transition-state theory on rev-vdW-DF2//r2SCAN+rVV10 (no better than guessing on published processes) predicts that the initial uptake of trichloro(cyclopentadienyl)hafnium after the inhibitor bis(dimethylamino)dimethylsilane (100 Pa; a layer with a one-molecule gap in each cell wherever it stays) on pair of bare W(110) and, as its reference, amorphous SiO₂ with 4.1 OH/nm² (gas-phase precursor at a pressure of 10 Pa) (remark: this method missed its lab check on sticking probabilities; first steps on ideal surfaces, not a film's selectivity; one patch of a glass that a learned potential made; the slab has a lower form; this approach missed its lab check on selectivity; uptake on SiO2 may be too high; uptake on W(110) may be too high) has a lg of the substrate-to-substrate uptake rate ratio, W(110) divided by SiO₂, T = 150 °C of 6.4 and a lg of the substrate-to-substrate uptake rate ratio, W(110) divided by SiO₂, T = 250 °C of 6.2.